Q: What does TPSSh give for K2GeBr6 (I4/m) (on the lattice of K2GeCl6)?
A: The calculated band gap is 1.36 eV.

Task: estimate the DFT-HSE06 result for Ge4SiC5 (R3m).
Answer: calculated band gap 0.00 eV

Task: estimate the MS-PBEl result for brownmillerite-type Sr₂In₂O₅ ((100) biaxial strain, ε = +0.8%).
Answer: calculated band gap 1.26 eV

Task: estimate the DFT (LDA) result for Ti₂MnFeIr₂Al₂ (No. 115).
Answer: calculated band gap 0.00 eV